* LiMn2TeO6 (Pnn2): DFT (r2SCAN) formation energy -1.75 eV per atom
* Ir1 K1 O6 Rb2 (I4/m, No. 87): DFT (r2SCAN) theoretical smallest valence-to-conduction band separation at the same k-point 0.66 eV
* Cr3 N2 (I4/mmm, No. 139): DFT (PBE) G 152 GPa, elastic modulus 369 GPa
* Ba1 C1 S3 (Pnma, No. 62): DFT (PBE) density 3.13 g cm⁻³, E_compound − E_competing phases 126 meV atom⁻¹, E_coh 4.53 eV per atom
* Ta5W2Re (I4/mmm), no spin: DFT (r2SCAN) formation energy -0.17 eV per atom
* Dy4 Mg1 Sb5 (I4/m, No. 87): DFT (r2SCAN) formation energy -1.11 eV per atom
* S1 Sb1 U1 (P4/nmm, No. 129): DFT (r2SCAN) (remark: the magnetic order is undecided) magnetization M 0.94 μB/atom
* molybdenum mononitride (MoN) (Pnma, No. 62), double counting: following, kelvin: 600: PBEsol+DMFT at 600 K DMFT magnetic-ion character of the band-edge states (lesser of the two edge values, 0 if there is no gap or a broad band defines it) 0.0 %
* Sb2 V3 (C2/m, No. 12): DFT (r2SCAN) density 7.03 g cm⁻³, E_compound − E_competing phases 36 meV atom⁻¹, E_coh 4.06 eV per atom, DOS(E_F) 0.48 per eV per atom; vs experimental value: Sb2 V3 (Fe3Sn2 type, R-3m): density 7.27 g/cm³ (X-ray density, X-ray diffraction)
* BaAu2Se2 (C2/m): r2SCAN+rVV10 theoretical hydrostatic band-gap deformation potential (∂E_g/∂ ln V) 2.99 eV, band gap pressure coefficient -59.9 meV per GPa, theoretical dE_g^dir/d ln V 2.99 eV
* B2 P1 (R32, No. 155): DFT (PBE) formation energy -0.02 eV per atom
* muriate of potash (KCl): a fit to the RPA's screening (on r2SCAN's bands) inverse screening length 1.29 Å⁻¹
* K1 Pt2 (Fd3̄m, No. 227): DFT (PBE) volume per atom 20.0 Å³/atom
* Fe3 N4 W1 (Pm3̄m, No. 221): DFT (r2SCAN) density 8.94 g cm⁻³, E_coh 5.22 eV per atom, DOS(E_F) 0.318 per eV per atom
* Mg2MnO3 (Cmc21): r2SCAN+U magnetization M 0.00 μB/atom
* HfTa2W2C5 (R-3m): DFT (r2SCAN) density 14.67 g cm⁻³, E_compound − E_competing phases 96 meV atom⁻¹, E_coh 8.11 eV per atom, DOS(E_F) 0.21 per eV per atom
* CsPbBr3 (P4/mbm): an optimally tuned hybrid (PBE-based, with a spin-orbit correction) theoretical optimally tuned hybrid-functional separation between the lowest direct gap and the fundamental gap 0.00 eV
* B1 Bi2 Cs1 S5 (C2/m, No. 12), spin-restricted: r2SCAN+rVV10 theoretical band-gap energy 1.41 eV
* half-Heusler LiMgP (F-43m): r2SCANh theoretical smallest valence-to-conduction band separation at the same k-point 3.62 eV, density 1.93 g cm⁻³, E_compound − E_competing phases -90 meV atom⁻¹
* Sr2Cu(SeO3)2Cl2 (P21/c): DFT (r2SCAN) volume per atom 16.3 Å³/atom
* Te3 Ti1 U1 (Cmcm, No. 63): DFT (PBE) density 7.96 g cm⁻³, E_coh 4.40 eV per atom, DOS(E_F) 1.408 per eV per atom
* Pb3(PF6)F5 (P1): r2SCAN+rVV10 magnetization M 0.00 μB/atom
* Na2 Se2 Sn1 (P3̄m1, No. 164): hybrid DFT (HSE06) theoretical band-gap energy 1.37 eV
* InClF2 (P42/mnm): r2SCAN+rVV10 G 23 GPa, elastic modulus 58 GPa
* PrAlSi (I41md): DFT (PBE) formation energy -0.66 eV per atom
* LiIrSiO4 (Imma): DFT (r2SCAN) theoretical smallest valence-to-conduction band separation at the same k-point 2.40 eV
* Be4MnN4Cl (I-4): r2SCAN+rVV10 theoretical band-gap energy 1.13 eV
* rhodium orthovanadate (RhVO₄) (P2₁, No. 4): DFT (r2SCAN) density 5.96 g cm⁻³, E_coh 5.43 eV per atom
* Br6 Cs2 Cu1 Fe1 (I4/mmm, No. 139): r2SCANh site magnetic moment (max.) 3.95 μ_B, saturation magnetization 0.00 T
* Ni1 O8 Sr4 Ta1 (Cmmm, No. 65): r2SCAN+U formation energy -2.90 eV per atom
* Cr1 Fe1 Mg1 O4 (Imma, No. 74): DFT (PBE) theoretical smallest valence-to-conduction band separation at the same k-point 0.53 eV
* As1 Fe4 (R3̄m, No. 166): DFT (r2SCAN) site magnetic moment (max.) 2.77 μ_B, saturation magnetization 2.01 T, magnitude of the spin polarization at the Fermi level 28 %, magnetic energy difference ΔE = E_other − E_FM (lowest-energy other order) 93 meV per magnetic atom